AlN (wurtzite), In content 12.5% and La content 12.5% of cation sites, zero stress, one Al₃₆In₆La₆N₄₈ SQS supercell, best unconstrained minimum-energy path found for switching 48 f.u. / r2SCAN+rVV10 / volume per cation at the transition state 24.69 Å^3 / axial ratio c/a at the transition state 1.643 / theoretical electronic band gap (at the transition state) 2.43 eV
rock-salt PbSe (Fm3̄m, no. 225), arsenic interstitial defect (Asᵢ) / r2SCAN+rVV10 with HSE06 band edges (remark: a lower state may be missing; this method missed its lab check on levels) / ZPL of the conduction-band-to-defect transition (initial charge state 0) 0.38 eV / relaxation energy E_rel (electron capture, initial charge 0) 0.15 eV / average phonon energy for electron capture in charge state 0 13 meV / lower bound on the Huang–Rhys factor S for electron capture in charge state 0 11.5 / classical NMP barrier (e⁻ capture, initial charge state 0) 0.08 eV / FWHM at 300 K of the luminescence from electron capture by a centre of charge 0 0.21 eV
LaF₃(0001) surface, ligand transfer F* + BCl3 → Cl* + BFCl2, which hands Cl to a top La atom (originally bonded to 9 F), A = 1.33 nm² per surface cell / HSE06-D3(BJ)//r2SCAN+rVV10 (remark: not checked against measurements) / E(most strongly bound state found) − E(separated reactants) -2.23 eV / energy change from the most tightly bound state found to the separated products 1.39 eV
surface reaction MoF₅* + SiI₃* → MoF₄* + SiFI₃* on the Si-terminated (101̄1) surface of hexagonal MoSi₂ / optB88-vdW//rev-vdW-DF2 (remark: this method puts whole depositions too far uphill; the surface itself rearranges; an adsorbate has partly split) / reaction energy E_rxn, non-interacting separate adsorbates 0.23 eV
diamond cubic Si (Fd-3m), Ge on Si's site next to S on Si's site, charge +1, spin 1/2, about C3v symmetry, nucleus: Si with 3 Si at 2.35 Å and 1 Ge at 2.36 Å, 2.36 Å from the atom with the most spin, mean of 3 alike / hybrid DFT (HSE06) / integrated spin magnetization in the atom's Voronoi volume 0.021 electrons / net s-electron spin within the atom's projector augmented-wave sphere -0.001 electrons / site-projected net spin of p character (PAW sphere) -0.003 electrons / integrated d spin density inside the atomic PAW sphere 0.004 electrons
α-Al₂O₃, vanadium dopant on an aluminum site, μ_tot(q = +1) = 1 μB, μ_tot(q = 0) = 2 μB / DD-r2SCAN (remark: such values missed their lab check) / relaxation energy in charge state +1, from the equilibrium geometry of charge state 0 1.27 eV / dimensionless Huang–Rhys coupling constant S for the defect relaxing in charge state +1 from its charge 0 geometry 15 / ħΩ (charge +1, +1/0 configuration coordinate) 79 meV / relaxation energy in charge state 0, from the equilibrium geometry of charge state +1 1.38 eV / dimensionless Huang–Rhys coupling constant S for the defect relaxing in charge state 0 from its charge +1 geometry 16 / ħΩ (charge 0, +1/0 configuration coordinate) 78 meV
zinc-blende SiGe (F-43m), P on Ge's site next to a vacancy of Si, an ordered alloy, net spin 2 μB at charge -1 and 1 μB at charge -2 / hybrid DFT (HSE06) (remark: the spin is unsure; such barriers missed their lab check, and real ones can be far lower) / Marcus barrier height for electron trapping at the defect with charge -1 0.01 eV / hole capture barrier from Marcus theory (initial charge state -2) 0.77 eV
hexagonal La₂O₃, copper dopant on a lanthanum site (Cu_La), charge +1, spin 1/2, about C1 symmetry, nucleus: Cu with 4 O at 1.84 to 1.88 Å and 2 La at 3.21 Å, part of the defect, 3.65 Å from the atom with the most spin / hybrid DFT (HSE06) (remark: transition-metal guests' couplings missed their lab check; a lower, rearranged state exists) / ⁶³Cu isotropic hyperfine constant -1.06 MHz / ⁶³Cu anisotropic hyperfine constant b (A∥ = a + 2b) 0.97 MHz
N on Si's site with added H near the interface of SiO2 on Si(001) (model 2), 0.8 Å into the amorphous SiO2 from interface 1 / TASK (remark: one site in one model; shallow levels aren't counted; includes a wider rearrangement of the stack; its depth differs with its charge) / charge state stable for all Fermi levels in the Si band gap 0.00 e
gaseous YCl3(NCMe), name: (acetonitrile)trichloroyttrium / binary-encounter-Bethe (BEB) theory on G0W0 levels//ωB97X-D3(BJ) (remark: not checked against measurements) / electron-impact total ionization cross section (TICS) at 100 eV 20.5 Å² / electron-impact total ionization cross section (TICS) at 200 eV 15.9 Å² / electron-impact total ionization cross section (TICS) at 500 eV 9.18 Å² / electron-impact total ionization cross section (TICS) at 1000 eV 5.52 Å²
luzonite Ga₃AlAs₄, cobalt interstitial defect (Coᵢ), chemically ordered alloy / r2SCAN with HSE06 band edges (remark: a lower state may be missing; a charge may not be stable) / lowest stable defect charge state -1 e
a-InGaZnO (In:Ga:Zn = 1:1:4), Zn atom (bonded to 5 O; to 4 O without the defect; 3.95 Å from the defect) at interstitial H (charge -1; as H on metal; nearest metals Zn at 1.6 Å, Zn at 1.8 Å, Zn at 2.7 Å, Zn at 3.0 Å and Ga at 3.1 Å) / DFT (r2SCAN) (remark: such values missed their lab check; a learned potential made the glass; usually not the lowest form at this charge) / C_Q (e²qQ/h) of ⁶⁷Zn 16.2 MHz / EFG tensor asymmetry 0.54